Simulation summary

With DD-r2SCANH with spin-orbit coupling, we obtain for TlIBr2 (space group R-3m) a calculated Eg of 2.87 eV.

With DD-RSH-CAM with spin-orbit coupling, we obtain for Ca4ZnO5 (calcium zinc oxide) (space group I4) a calculated Eg of 6.29 eV.

With hybrid DFT (HSE06), we obtain for barium vanadium trisulfide (BaVS3) (space group Cmc2_1) a calculated Eg of 1.95 eV.

Calculations on Sr3Ga2O6 (space group R-3m) with hybrid DFT (HSE06) yield a calculated Eg of 4.42 eV.

With hybrid DFT (HSE06), we obtain for rynersonite (calcium metatantalate) a calculated Eg of 5.15 eV. When CaTa2O6 (phase not stated) is measured, the band gap is 4.0 eV.

With r2SCAN+U, we obtain for TiV3O9 (titanium vanadium oxide) (space group C2/m) a calculated Eg of 0.40 eV.

With DFT (r2SCAN), we obtain for ZnTe6O13 (space group R-3) a calculated Eg of 3.50 eV.

With an optimally tuned hybrid with spin-orbit coupling, we obtain for ordered MgTe0.8S0.2 (space group I-4m2) a calculated Eg of 3.70 eV.